Within r²SCAN, ordered AgGaSe₀.₅Te₁.₅ (C2, no. 5) is found to have a mean electron mass of 0.08 electron masses.
Lu2HfO5 (Cmcm) was studied in r²SCAN, where its mean electron mass equals 0.47 electron masses.